crystal & method & distance to the closest Cu atom at the energetically most favorable site [Å] & adsorption height at the most stable site, measured from the clean surface's topmost atom [Å] & Bader charge at the lowest-energy site [e] & magnitude of the adatom's Hirshfeld magnetic moment (spin only) at the lowest-energy site [μ_B] & hcp versus fcc hollow energy difference, hcp minus fcc [eV] \\
\hline
a single Mn adatom on Cu(111) under 1.5% of biaxial compression & r²SCAN+rVV10 & 2.47 & 1.96 & 0.60 & 4.86 & 0.010 \\